DFT results

At the r2SCAN level, Be on In's site in zinc-blende InP (F-43m) (charge -1) shows an average net Bader charge of 4 phosphorus atoms at a distance of 2.2 Å from the defect centre of -1.03 e, an average net Bader charge of 11 indium atoms at a distance of 4.1 Å from the defect centre of 0.81 e and an average net Bader charge of 4 phosphorus atoms at a distance of 4.9 Å from the defect centre of -0.83 e.
At the HSE06 on r2SCAN geometries level, a Ga atom (bonded to 4 O; 3.73 Å from the defect) at an O vacancy (charge 0; the missing O was bonded to 2 Ga and 1 Zn; nearest metals Ga at 1.6 Å, Zn at 1.8 Å, Ga at 2.3 Å, Ga at 2.5 Å and Zn at 3.4 Å) in amorphous Ga-Zn oxide (Ga:Zn = 2:1) (remark: such values missed their lab check; a learned potential made the glass) shows a C_Q(⁷¹Ga) of 20.1 MHz.